Simulation summary

harmonic transition-state theory on optB88-vdW//rev-vdW-DF2 gives the loss of one H atom from adsorbed CH3CNC to the Ru(10-15) surface, leaving CH2CNC* and H* (remark: the same calculation in rev-vdW-DF2 missed its lab check on barriers) a log10 of the forward rate constant in s⁻¹ at 200 °C of 7.2, a log10 of the forward rate constant in s⁻¹ at 300 °C of 8.1, a log10 of the forward rate constant in s⁻¹ at 400 °C of 8.8 and a log₁₀(k_−1/s⁻¹), reverse step, per site with θ = 1 for each reacting adsorbate, T = 300 °C of 7.5.